Computed values

Task: estimate the PET-OMat-S (machine-learned potential) result for HfNbTi2Si4 (hafnium niobium titanium silicide) (space group Pmmm, #47).
Answer: lowest optical phonon at the zone centre (negative if imaginary) -73.86 cm⁻¹

Q: What does GGA-PBE give for γ-MgH2 (space group Pbcn) (+1% biaxial strain in the (001) plane)?
A: The lowest optical phonon at the zone centre (negative if imaginary) is 173.8 cm⁻¹, the mean electronic relative permittivity is 4.010 and the long-wavelength refractive index (mean over directions) is 2.003.
Experiment gives unstrained MgH2 (P42/mnm) a refractive index of 1.96 (at 589 nm, greatest principal value).

Q: What does Stillinger-Weber (force field) give for a sheet of MoSe2 (+2% biaxial strain in its plane)?
A: The lowest optical phonon at the zone centre (negative if imaginary) is 166.5 cm⁻¹.

Task: estimate the PET-OMat-S (machine-learned potential) result for L12-ordered Au3Cu (+1.5% (001) biaxial strain, out-of-plane dimension fixed).
Answer: lowest optical phonon at the zone centre (negative if imaginary) 66.80 cm⁻¹

Task: estimate the PBE+D3(BJ) result for WMoSe4 (tungsten molybdenum selenide) (space group Pmma, #51) (+3% (100) biaxial strain, out-of-plane dimension fixed).
Answer: lowest optical phonon at the zone centre (negative if imaginary) 23.86 cm⁻¹, mean electronic relative permittivity 13.85 and long-wavelength refractive index (mean over directions) 3.722

Q: What does r²SCAN give for AlB2-type HfB2 (space group P6/mmm)?
A: The lowest optical phonon at the zone centre (negative if imaginary) is 446.0 cm⁻¹.

Task: estimate the r²SCAN result for CaTiO3 (calcium titanium oxide) (space group Pm-3m, #221) (with the lattice vectors of PbTiO3).
Answer: lowest optical phonon at the zone centre (negative if imaginary) -185.9 cm⁻¹, mean electronic relative permittivity 5.691, long-wavelength refractive index (mean over directions) 2.385 and birefringence (extraordinary less ordinary index) 0.000
In experiments on unstrained CaTiO3 (Pnma), the electronic permittivity is 6 (square of refractive index). In experiments on unstrained CaTiO3 (perovskite, Pnma), the size of the birefringence is 0.017 (at 589 nm). In experiments on unstrained CaTiO3 (perovskite, optically isometric), the refractive index is 2.38 (at 589 nm, stabilised by a few per cent calcium aluminate in solid solution).

Task: estimate the PBE+D3(BJ) result for ZrMoS4 (space group P-6m2).
Answer: lowest optical phonon at the zone centre (negative if imaginary) 26.19 cm⁻¹

Task: estimate the GGA-PBE result for HfZrSe4 (hafnium zirconium selenide) (space group I-4m2, #119) (uniaxial [001] strain of +1.5%).
Answer: lowest optical phonon at the zone centre (negative if imaginary) -28.30 cm⁻¹

Q: What does GGA-PBE give for MgZn3O4 (magnesium zinc oxide) (space group I-42m, #121) (+3% (100) biaxial strain, out-of-plane dimension fixed)?
A: The lowest optical phonon at the zone centre (negative if imaginary) is 135.8 cm⁻¹.

Q: What does PET-OMAD-S (machine-learned potential) give for Sc6AlN7 (scandium aluminum nitride) (space group R-3m, #166)?
A: The lowest optical phonon at the zone centre (negative if imaginary) is 95.69 cm⁻¹.

Task: estimate the r²SCAN+D3(BJ)-ATM result for Y2CdS4 thiospinel.
Answer: lowest optical phonon at the zone centre (negative if imaginary) 58.87 cm⁻¹, mean electronic relative permittivity 5.546, long-wavelength refractive index (mean over directions) 2.355 and birefringence (extraordinary less ordinary index) 0.000

Task: estimate the GGA-PBEsol result for CoAl3 intermetallic (space group Pm-3m, #221) (uniaxial [111] strain of -1.2%).
Answer: lowest optical phonon at the zone centre (negative if imaginary) 145.8 cm⁻¹

Q: What does PBE+D3(BJ) give for InGaSe2 (indium gallium selenide) (space group R3m, #160)?
A: The lowest optical phonon at the zone centre (negative if imaginary) is 45.10 cm⁻¹.

Q: What does MACE-MPA-0 (machine-learned potential) give for HfTiMoN3 (hafnium titanium molybdenum nitride) (space group I4mm, #107)?
A: The lowest optical phonon at the zone centre (negative if imaginary) is 91.41 cm⁻¹.

Q: What does MACE-MPA-0 (machine-learned potential) give for MnFe2Pd9 intermetallic (space group P4/mmm, #123)?
A: The lowest optical phonon at the zone centre (negative if imaginary) is 75.34 cm⁻¹.